First-principles data

YSc2N3 [P-3m1], (10-10) surface, 8.5 Å film / DFT-PBEsol / average nearest-neighbour interatomic distance 2.090 Å / slab thickness d between the centres of the outermost atoms 6.951 Å / smallest interatomic separation 1.979 Å